* low-density a-InGaZnO₄ model with ρ = 4.75 g·cm⁻³, Ga atom (neighbours O at 1.82, 1.86, 1.87 and 1.89 Å; nearest metal In at 2.96 Å; 2.83 Å from the defect) at interstitial H (charge +1; as a hydroxyl; nearest metals In at 2.6 Å, In at 2.6 Å, Ga at 2.8 Å, Zn at 3.4 Å and In at 3.5 Å): LAK on r2SCAN geometries (remark: such values missed their lab check; a learned potential made the glass) ⁷¹Ga quadrupolar coupling constant C_Q -20.4 MHz, quadrupolar asymmetry parameter η_Q 0.80